Within optB88-vdW//rev-vdW-DF2, the reaction CH2C* → CHC* + H* on Al/Co-terminated CoAl(110) (remark: not checked against measurements) is found to have an energy of reaction with all species adsorbed separately of 0.00 eV.
Within B2GP-PLYP-D3(BJ)//ωB97X-D3(BJ), the dissociation of an isolated BF3 molecule into BF2 and F⁻ upon capture of a free electron (remark: not checked against measurements) is found to have a thermodynamic threshold energy at 0 K of 3.89 eV.
one Ti atom on free-standing graphene with a divacancy whose 4 rim atoms each carry one H (at the transition state for passing through) was studied in r2SCAN+rVV10, where its perpendicular distance from the mid-plane of the sheet equals 0.41 Å, its Bader charge on the Ti atom equals 1.50 e, its local magnetic moment on the Ti atom from Hirshfeld partitioning equals 0.43 Bohr magnetons, its net magnetic moment (spin) equals 0 Bohr magnetons, its minimum Ti–C distance equals 1.99 Å and its minimum Ti–H distance equals 2.00 Å.
Within HSE06 (partly with r2SCAN force constants) + T-matrix and Boltzmann transport, a substitutional indium impurity at the aluminum site (In_Al) in alpha-Al2O3 (electrically neutral, 1x10^20 defects/cc) (remark: the same calculation in r2SCAN missed its lab check) is found to have an average phonon-defect scattering rate at 2 THz due to force-constant changes only of 0.16 ns⁻¹, an average phonon-defect scattering rate at 3 THz due to force-constant changes only of 0.90 ns⁻¹, an average phonon-defect scattering rate at 4 THz due to force-constant changes only of 3.2 ns⁻¹, an average phonon-defect scattering rate at 6 THz due to force-constant changes only of 29 ns⁻¹, an average phonon-defect scattering rate at 8 THz due to force-constant changes only of 75 ns⁻¹ and an average phonon-defect scattering rate at 12 THz due to force-constant changes only of 96 ns⁻¹.
A Zn atom (bonded to 4 O; 3.88 Å from the defect) at interstitial H (charge +1; as a hydroxyl; nearest metals In at 2.6 Å, In at 2.6 Å, In at 3.0 Å, Ga at 3.0 Å and Zn at 3.3 Å) in low-density amorphous InGaZnO4 (4.75 g/cm³) was studied in r2SCAN (remark: such values missed their lab check; a learned potential made the glass), where its ⁶⁷Zn C_Q equals -26.8 MHz and its electric-field-gradient (EFG) asymmetry η equals 0.79.
Within B2GP-PLYP-D3(BJ)//ωB97X-D3(BJ), gaseous SiHBr3 (name: tribromosilane) is found to have a vertical IP of 10.62 eV and an adiabatic ionization potential of 10.28 eV.
Within HSE06 ΔSCF, an In atom (bonded to 2 O at 2.15 to 2.18 Å and 1 Al at 2.68 Å; 1.3 Å from the defect's centre; 1.1 Å into the amorphous Al2O3 from the interface) at an O vacancy (charge 0; 2.0 Å into the amorphous Al2O3 from the interface) in a stack of a-Al2O3/a-InGaZnO4 stack (remark: atoms' shifts narrowly missed their lab check; one small model of the interface; includes a wider rearrangement of the stack; not converged with the cell's size) is found to have an EB(In 3d, with defect) − EB(In 3d, same atom without defect) of 0.04 eV.
Within PBE0-D3(BJ)/SMD//B3LYP-D4, the aqueous reaction H2O2 + Si(GeH3)3(SiH2OH) → H2O + Si(GeH3)3(OSiH2OH) (undissociated molecules at 1 mol/L in pure water, no explicit solvent) (remark: checked against only a few measurements) is found to have a change in Gibbs energy on reaction at 25 °C of -476.1 kJ/mol.
Mo migration by the vacancy mechanism in NiAl in Pm-3m (on Ni's site, paired with a vacancy of Ni) was studied in r2SCAN (remark: not checked against measurements; an upper bound; activation energies built on it missed their lab check), where its migration energy for three-dimensional diffusion equals 2.82 eV and its energy of the highest solute–vacancy exchange transition state above the lowest-energy solute–vacancy pair equals 2.60 eV.
Within ωB97M-V//r2SCAN+rVV10, InMe3 adsorbed on aminated monoclinic HfO2(001), with 3.8 bridging NH2 and 3.8 bridging OH per nm² (coverage 0.95 per nm², intact) (remark: not checked against measurements; the surface is metastable, as it has a lower form) is found to have an adsorption energy, defined as E(adsorbate/surface) − E(surface) − E(free adsorbate) of -1.22 eV.
Within vdW-DF-cx, the MnP-type NiSi(010) / one sheet of graphene / MnP-type NiSi(010) junction (listed from the bottom up, matched at 3:16:3 surface cells, strained by up to 1.9%, each crystal's close-packed rows turned from the last one's by 10° then 10°, taking the sheet's zigzag rows) (remark: the same calculation in r2SCAN missed its lab check; an idealized interface; a lower structure may exist) is found to have a work of adhesion (between the graphene and the upper NiSi) of 0.57 J/m².
a single H atom on GaN(0001) whose outermost Ga atoms carry NH2 (75%) and NH3 (25%) (surface coverage 0.95 /nm²) was studied in r2SCAN+rVV10 (remark: a self-trapped state could be lower; the gap nearly closes, so it's sensitive to the cell and method; the slab has an unscreened polarization field), where its net QTAIM charge of the adsorbate equals 0.46 e, its vacuum level shift ΔE_vac due to adsorption equals -0.67 eV and its unsigned net spin moment of the adsorbate by Hirshfeld population analysis equals 0.00 Bohr magnetons.
Within B3LYP-D4/C-PCM, the first transition state in the aqueous cleavage of the Ge-O bond of Ge(OH)3-OSiH3 (a cluster model of SiGe's oxide) by HCl (3 further explicit waters, etchant at 1 mol/L, its parts already together, associative path; at this point: Ge-Cl forms) is found to have a length of the Ge–O bond to the leaving group of 1.761 Å, a magnitude of the unstable-mode frequency of 80 1/cm, a forming Ge–Cl bond distance of 2.877 Å and a forming bond–leaving group bond angle of 86 degrees.
a slab model of the monoclinic Hf0.5Zr0.5O2 (001) surface (P21/c, free-standing, 4 cation layers) (Hf/Zr alternating plane by plane, after adsorption of 2 H2O per side per 27 Å² cell) was studied in LDA on r2SCAN+rVV10 geometries (remark: the same calculation in r2SCAN+rVV10 missed its lab check), where its E_surf (mean of both faces, relative to the crystal and free H2O at 0 K) equals -0.40 J m-2 and its total-energy change on adsorption per H2O added to the pristine slab (negative if stabilizing) equals -1.894 eV.
the pre-reactive complex for the oxidative addition reaction Rh(CH2CHCH2)(CO) + NH3 → RhH(CH2CHCH2)(NH2)(CO) in the gas phase (spin multiplicity 1) was studied in PW6B95-D3(BJ)//ωB97X-D3(BJ) (remark: not checked against measurements), where its ΔH_298 with respect to the isolated reactants equals -108.8 kJ/mol.
SiFI adsorbed on the Si-terminated CoSi2(111) surface was studied in rev-vdW-DF2, where its net atoms-in-molecules (AIM) charge of the adsorbate equals 0.06 e, its change in work function due to adsorption of one adsorbate per 1.12 nm² equals 0.03 eV and its top harmonic vibrational frequency of the adsorbed species equals 813 1/cm.
Within r2SCAN molecular dynamics, one impact of a neutral 6.8 eV Xe atom on bare Pt(111) slab (incident axis tilted 30° from the surface normal, two top-layer Pt atoms 1.38 and 1.86 Å off axis, slab T = 0 K, depth from the top host atom (+ below, − above)) (remark: one trajectory, not a mean) is found to have a depth of the projectile at t = 122.8 fs of -1.86 Å, a depth of the projectile at t = 152.8 fs of -2.08 Å, a depth of the projectile at t = 211.7 fs of -2.82 Å, a depth of the projectile at t = 240.4 fs of -3.22 Å, a depth of the projectile at t = 269.2 fs of -3.62 Å and a depth of the projectile at t = 327 fs of -4.40 Å.
A substitutional manganese impurity at the aluminum site (Mn_Al) in L12 ScAl3 in Pm-3m was studied in PBEsol (remark: not checked against measurements), where its relaxation volume ΔV_rel equals -2.3 Å^3, its solute local moment equals 2.6 Bohr magnetons, its change in total magnetic moment due to the defect equals 2.4 Bohr magnetons, its lower bound over defect orientations of the formation energy change per unit tensile biaxial strain in the (001) plane equals 18 meV/%, its largest (most positive or least negative) strain derivative of the formation energy among defect orientations, (001) biaxial tension equals 24 meV/% and its minimum ∂E_form/∂ε over orientations, uniaxial tension along [100] with lateral relaxation equals 5 meV/%.
Within r2SCAN-D4//ωB97X-D3(BJ), the prereaction complex for gas-phase formation of MoO(N(SiH3)2)F3 and HF from MoOF4 and SiH3NHSiH3 (singlet; second reactant: a molecular model of an imide bridge; surface modeled: silicon nitride) (remark: not checked against measurements) is found to have a ΔH_298 with respect to the isolated reactants of -59.1 kJ/mol.
Within PBE0-D3(BJ)//ωB97X-D3(BJ), electron-impact ion-pair formation from gas-phase SiF2Br giving SiF2⁺ and Br⁻ (remark: not checked against measurements) is found to have a thermodynamic threshold energy at 0 K of 9.47 eV.
Within r2SCAN-D4//ωB97X-D3(BJ), the gas-phase oxygen transfer MoCl4 + N2O → MoOCl4 + N2 (remark: the same calculation in ωB97M-V missed its lab check on transition metals' reaction enthalpies) is found to have an enthalpy of reaction at 298 K of -269.4 kJ/mol.
Within r2SCAN on r2SCAN+rVV10 geometries, intact adsorbed aniline on Ir(111), with a quarter layer of O in fcc hollows (2×2) (coverage 0.98 per nm²) (remark: a bond of the surface opens) is found to have a Φ (with adsorbate) of 4.12 eV.
Within PBE0-D3(BJ)//ωB97X-D3(BJ), the silyl-transfer reaction IrCl3 + Si2H6 → Ir(SiH3)Cl2 + SiH3Cl in the gas phase (remark: not checked against measurements; strong spin-orbit coupling is left out) is found to have an enthalpy of reaction at 298 K of -167.8 kJ/mol.
SiF3–CH3 + HF2⁻(aq) (Si–C cleavage, low-k SiCOH cluster model) (no further explicit waters, etchant at 1 mol/L, associative path) was studied in PBE0-D3(BJ)/SMD//B3LYP-D4 (remark: this method missed its lab check; with so few waters the separated reactants lie too high, so the etchant seems too reactive), where its Gibbs free energy of the reactant complex relative to the separated reactants at 25 °C equals 28.4 kJ/mol, its Gibbs free energy of the intermediate (adduct) relative to the separated reactants at 25 °C equals -1.7 kJ/mol, its Gibbs energy of the second transition state relative to the separated reactants (Si-F forms, Si-C breaks and H transfer, 25 °C) equals 109.9 kJ/mol and its Gibbs free energy change from the separated reactants to the product complex at 25 °C equals -117.0 kJ/mol.